{"formula": "In2S3 (indium sulfide)", "case": "2D form", "xc": "r²SCAN+D4", "electron affinity [eV]": 4.74}
{"formula": "SnO", "sg": "Pca21", "case": "sheet, 1 layer", "xc": "r²SCAN+SOC", "mean electron effective mass [m_e]": 0.73}
{"formula": "ZnCu2Sc3", "sg": "P4/mmm", "case": "Al replacing Zn (Al_Zn), 1-in-4 replacement", "xc": "r²SCAN", "density of states within about 0.4 eV of the Fermi level [states/eV per atom]": 0.703}
{"formula": "PtZr3", "sg": "Pm-3n", "xc": "PET-OMAD-S (machine-learned potential)", "formation energy [eV/atom]": -0.59}
{"formula": "AlGaZn2Ca(1 0 0) surface", "sg": "Imm2", "case": "10.2 Å thick film", "xc": "HSE06", "calculated band gap [eV]": 0.00}
{"formula": "CuCoIrSi", "sg": "F-43m", "case": "Pd replacing Cu (Pd_Cu), 1-in-8 replacement", "xc": "r²SCAN", "lattice constant a [Å]": 5.748, "mean distance from the doped site to its 8 nearest neighbours [Å]": 2.551, "change in volume per atom [%]": 1.334}
{"formula": "SnGaMg2Sr2", "sg": "Pmc2_1", "xc": "PBEsol", "density of states within about 0.4 eV of the Fermi level [states/eV per atom]": 0.497, "energy of mixing from SrMgSn and SrMgGa in the Pnma structure [meV/atom]": 6.960}
{"formula": "rock salt indium phosphide", "case": "Ti replacing In (Ti_In), 1-in-16 replacement", "xc": "PET-MAD-S 1.6 (machine-learned potential)", "substitution energy [eV]": -1.67}
{"formula": "ZrIBr2", "sg": "Cmcm", "case": "Se substituting for Br, 1 in 16", "xc": "r²SCAN+D3(BJ)", "density of states within about 0.4 eV of the Fermi level [states/eV per atom]": 0.180}
{"formula": "Al2Zn13", "sg": "R-3m", "case": "neutral Al self-interstitial (Al_i), 30-atom cell, Al-rich growth conditions", "xc": "optPBE-vdW", "remark": "doubtful: it includes the strain energy of another functional's geometry", "formation energy [eV]": 1.16}
{"formula": "Ta3TiVC5", "sg": "I4mm", "case": "(110) surface, 4.4 Å film", "xc": "r²SCAN", "mean distance to the nearest neighbour [Å]": 2.106, "distance between the film's outermost nuclei [Å]": 2.265, "shortest distance between two atoms [Å]": 2.034}
{"formula": "HfTi3Bi2P2", "sg": "P3m1", "case": "(11-20) surface, 7.3 Å film", "xc": "BEEF-vdW", "remark": "doubtful: it includes the strain energy of another functional's geometry", "surface energy [J/m2]": 1.39}
{"formula": "Pt2CoFe", "sg": "I4/mmm", "xc": "HSE06", "density of states within about 0.2 eV of the Fermi level [states/eV per atom]": 0.285, "spin polarisation near the Fermi level [%]": -25.67, "largest spin moment on one atom [μB]": 3.599}
{"formula": "Tl2TeCl2Br4(1 1 0) surface", "sg": "C2/m", "case": "11.9 Å thick film", "xc": "mTASK", "electron affinity [eV]": 3.33}
{"formula": "GaNbZr", "sg": "I4/mmm", "case": "Zn replacing Ga (Zn_Ga), 1-in-10 replacement", "xc": "r²SCAN+SOC", "density of states within about 0.4 eV of the Fermi level [states/eV per atom]": 0.769}
{"formula": "Cu3Na3P2Se2S6", "sg": "P1", "xc": "PBEsol+D3", "mean electron effective mass [m_e]": 0.29}
{"formula": "KCsSiF2Br2Cl2", "sg": "F222", "xc": "MS2", "remark": "doubtful: it includes the strain energy of another functional's geometry", "energy of mixing from Cs2SiF2Br2Cl2 and K2SiF2Br2Cl2 in the Fmmm structure [meV/atom]": 12.54}
{"formula": "Al2Pd", "sg": "Fm-3m", "xc": "HSEsol", "density of states within about 0.4 eV of the Fermi level [states/eV per atom]": 0.324}
{"formula": "SrSn2As2", "sg": "R-3m", "case": "(11-20) surface, 4.2 Å film", "xc": "PET-MAD-S 1.6 (machine-learned potential)", "surface energy [J/m2]": 0.51}
{"formula": "Sn3GaLa4", "sg": "Pmm2", "case": "Zn replacing Ga (Zn_Ga), 1-in-4 replacement", "xc": "HSE06", "density of states within about 0.4 eV of the Fermi level [states/eV per atom]": 0.675}
{"formula": "NiPd2", "sg": "I4/mmm", "case": "neutral vacancy on the Ni sublattice (V_Ni), 27 atoms per supercell", "xc": "PBEsol", "density of states within about 0.4 eV of the Fermi level [states/eV per atom]": 1.495, "spin polarisation near the Fermi level [%]": -41.81, "largest spin moment on one atom [μB]": 0.881}
{"formula": "ordered Hf0.75Ti0.25Se2", "sg": "P-3m1", "case": "neutral vacancy on the Hf sublattice (V_Hf) (site 2 of 2), 36 atoms per supercell, pure elements as reference", "xc": "rVV10", "formation energy [eV]": 6.57}
{"formula": "Al3AgNiPt(11-20) surface", "sg": "P3m1", "case": "4.3 Å thick film", "xc": "EV93", "calculated band gap [eV]": 0.00}
{"formula": "antifluorite potassium polonide", "case": "neutral vacancy on the Po sublattice (V_Po), 24-atom cell, Po-rich growth conditions", "xc": "PET-MAD-S 1.6 (machine-learned potential)", "formation energy [eV]": 3.78}